Calculated properties

* orthorhombic Al3P2As in Pmm2, orthorhombic: PBE volume 22 A^3/atom
* Chevrel-phase Mo6LiSe8, biaxially strained by -3% in the (0001) plane: GFN1-xTB (tight binding) average DOS within approximately ±0.4 eV of the Fermi level 0.700 states/eV per atom, strain energy 8.579 meV per atom, average of the two in-plane principal stresses (tension taken as positive) -2.716 GPa
* SnGeO4 in Pmn21, +1% biaxial strain in the (010) plane: PET-OMat-S (machine-learned potential) volume 11 A^3/atom
* monoclinic Al2Ga2NP3 in Pm, monoclinic, +1.5% shear, axes [010] and [001]: PBE strain energy 0.569 meV per atom, shear stress τ 0.692 GPa
* orthorhombic NiPtCoMn in Pmmm, orthorhombic: PET-OMat-S (machine-learned potential) volume 13 A^3/atom
* GeS in R3m, +2% uniaxial strain along [0001]: PBE strain energy 0.612 meV per atom, applied uniaxial stress (σ > 0 for tension) 0.507 GPa
* InSbSTe2, freestanding sheet: PBE (remark: doubtful) E_vac − E_CBM 5.6 eV
* monoclinic ordered PdGe0.125Si0.875 in Pm, monoclinic: PBE formation energy per atom -0.5 eV per atom
* CsVMo2O8 in P-3m1, at 4 GPa: r²SCAN magnetic moment 0.2 Bohr magnetons per atom
* hexagonal ordered W0.25Mo0.75Te2 in P-6m2, hexagonal, uniaxial strain ε = +3% along [0001]: rev-vdW-DF2 volume 26 A^3/atom
* rhombohedral V2Te3 in R-3, rhombohedral: PET-OMat-S (machine-learned potential) formation energy per atom -0.3 eV per atom
* tetragonal Co2CdO3 in I-4m2, tetragonal: PBE (remark: not the ground state) formation energy per atom -0.7 eV per atom
* monoclinic V2TiTaO8 in Cm, monoclinic, biaxially strained by -3% in the (001) plane: PBEsol unit cell dimension a 11.96 Å, unit cell dimension b 3.675 Å, cell length c 6.618 Å, mass density 5.480 g/cc, mean nearest-neighbour distance 1.843 Å, shortest O–X distance (X in the first shell) 1.711 Å
* HfRu2N3 in P-3m1: PET-OMat-S (machine-learned potential) formation energy per atom -0.3 eV per atom
* orthorhombic TiSiO4 in Cmmm, orthorhombic: PBE0 calculated direct gap Eg,dir 3.355 eV
* cubic ordered Na0.5Li1.5S in Fd-3m, cubic: MACE-MPA-0 (machine-learned potential) volume 17 A^3/atom